PBEsol predicts that NiSeO4 in Cmcm (remark: not the ground state) has a ΔHf of -0.66 eV/atom.
vdW-DF-cx predicts that orthorhombic Bi3Sc4Se in #65 (at 3 GPa) has a calculated band gap Eg of 0.00 eV.
PET-OMAD-S (machine-learned potential) predicts that Mg4GaSn5 in P4/mmm (remark: without LO-TO splitting) has a maximum zone-center phonon frequency (no LO-TO splitting) of 194 cm⁻¹.
r2SCAN gives monoclinic ordered Sr0.5Ca0.5Ni2F6 in #12 (-1% biaxial strain in the (001) plane) a maximum local spin moment of 1.756 μ_B, a ΔE vs. the undeformed cell of 1.092 meV atom⁻¹ and a mean in-plane stress (negative in compression) of -1.000 GPa.
PET-OMat-S (machine-learned potential) gives orthorhombic Cs2PdS2 in #36 (-1.2% biaxial strain in the (100) plane) a ΔE vs. the undeformed cell of 1.716 meV atom⁻¹ and a mean in-plane stress (negative in compression) of -0.753 GPa.
MACE-MPA-0 (machine-learned potential) predicts that CaAu2Sn7 in I4/mmm has a volume of 26.8 Å3/atom.
rev-vdW-DF2 predicts that Pt5Sn2 in P4/mmm (+2% uniaxial strain along [110]) has an average DOS within approximately ±0.2 eV of the Fermi level of 0.211 states/eV per atom.
WC gives tetragonal BTa2 in #140 an average DOS within approximately ±0.2 eV of the Fermi level of 0.479 states/eV per atom.